Calculated properties

At the r2SCAN+rVV10 level, melt-quenched amorphous 26.7Al2O3–34.2HfO2–28.8SrO–10.3Y2O3 (mol%) (remark: a learned potential made the glass) shows an electronic dielectric constant of 3.39 and a static dielectric constant of 13.7.
According to r2SCAN+rVV10, melt-quenched amorphous Ge30P10Se60 (remark: a learned potential made the glass) has an electronic dielectric constant of 6.78 and a static dielectric constant of 9.74.